With r2SCAN+rVV10, we obtain for the reaction Zn (adatom) + In (top layer) → Zn (top layer) + In (adatom) (incorporation of an adatom) on bare InAs(110) surface (1.57 nm² surface cell) a net Bader charge of the Zn adatom of 0.21 e and a Bader atomic charge of Zn in the outermost layer of 0.54 e.